{"compound": "amorphous InGaZnO4 cooled from the melt at 270 K/ps", "system": "Ga atom (bonded to 5 O; to 4 O without the defect; 2.65 Å from the defect) at interstitial H (charge -1; as a hydroxyl; nearest metals Ga at 2.6 Å, Zn at 2.6 Å, Ga at 2.7 Å, Zn at 2.7 Å and In at 3.0 Å)", "method": "r2SCAN", "remark": "not checked against measurements; a learned potential made the glass; it may ionize in a larger cell; metals trap two of the electrons, and in HSE06 such forms are almost never as stable as charge +1; includes a lasting rearrangement of the glass; without the cell's charged background, about 0.2 eV higher per unit of positive charge; with the core hole its sign may differ", "initial-state ΔBE(Ga 1s) vs. the Ga mean in the defect-free film [eV]": 0.25, "Ga 1s BE shift (initial state only, same atom, defective minus pristine) [eV]": -0.26}